First-principles data

Formula  Symmetry  Case  Method  Remark  Result
Na3Sr3Sb2Bi  -  (10-10) surface slab, about 14 Å thick, orientation given in the ordered crystal's axes, with barium in place of the outermost strontium  vdW-DF3-opt1  -  theoretical E_gap 0.41 eV
Sn2GeSiO8  Imm2  neutral O interstitial, 36-atom cell  DD-RSH-CAM  -  theoretical width of the largest electronic gap close to EF 5.695 eV; theoretical HOMO-LUMO gap 5.695 eV
AgCu5Zn4  P4/mmm  -  r2SCAN+D3(BJ)-ATM  doubtful  DOS within ~0.4 eV of EF 0.225 states/eV per atom
Zr2Nb2Pd  I4/mmm  (101)-oriented surface, 9.8 Å thick film  BEEF-vdW  doubtful: it includes the strain energy of another functional's geometry  E_surf 2.21 J/m2
TiAuAlGa  Pmmm  -  PET-MAD-S 1.6 (machine-learned potential)  -  mean atomic volume 15.7 Å³ per atom
Ti5V3C2N2  Cm  (010)-oriented surface, 3.4 Å thick film  r2SCAN+rVV10  doubtful: the cells may be in different spin or electronic states, so their differences needn't come from the stated change  E_surf 2.78 J/m2
BaRh6Ge4  P-6m2  neutral germanium monovacancy (9-fold site), 33-atom supercell  hybrid DFT (HSE06)  -  DOS within ~0.4 eV of EF 0.418 states/eV per atom
ZrWO4  I41/amd  niobium at the zirconium position, 1 in every 4 substituted  DFT (LDA)  -  DOS within ~0.4 eV of EF 0.809 states/eV per atom
ordered FeAsTe0.5Se0.5  P-1  -  DFT (r2SCAN)  doubtful  conduction-band effective mass 1.97 mₑ
LaIn6  P4/nbm  (100)-oriented surface, 9.8 Å thick film  MS-PBEl  doubtful: it includes the strain energy of another functional's geometry  E_surf 0.71 J/m2
Sr6IrRhC6P4N2  Pm  -  rVV10  -  theoretical E_gap 0.18 eV
ordered In0.5Ga0.5Se  P-6m2  neutral indium monovacancy (next to 1 In and 3 Se), 48-site supercell, all Δμ = 0 relative to the elemental phases  PET-OMat-S+D3(BJ) (machine-learned potential)  -  E_form 2.32 eV
PdCuSn2  P-3m1  (11-20)-oriented surface, 8.2 Å thick film  DFT (PBEsol)  -  work function Φ 4.51 eV
ordered ZrSe1.75S0.25  R3m  -  DFT (PBEsol)  -  shear modulus (VRH average) 24.40 GPa; VRH-averaged elastic modulus E 60.53 GPa; enthalpy of mixing ΔH_mix from the Fd-3m end members ZrS2 and ZrSe2 -0.103 meV per atom; isotropic Poisson ratio (VRH) 0.240; polycrystalline P-wave velocity 3.659 km/s; polycrystalline shear wave velocity 2.139 km/s
Ba4As2O  I4mm  (100)-oriented surface, 12.6 Å thick film  DFT (r2SCAN)  doubtful: the gap is so narrow that the bands may be crossed or inverted  theoretical E_gap 0.14 eV
RuNi2Cu  R3m  (11-20) surface, 3.8 Å film  DFT (r2SCAN)  -  work function Φ 4.24 eV